First-principles data

At the PET-OMat-S (machine-learned potential) level, selenium-site phosphorus (PSe) (site 2 of 5) in trigonal Zn2Cd4Se5Te (P3m1) (1 in 15) shows a substitution energy of 1.59 eV.